First-principles data

Crystal, Space group, Functional, DOS at EF [per eV per atom]
Na3PaPu2Se6, C2/m, r²SCAN+rVV10, 0.70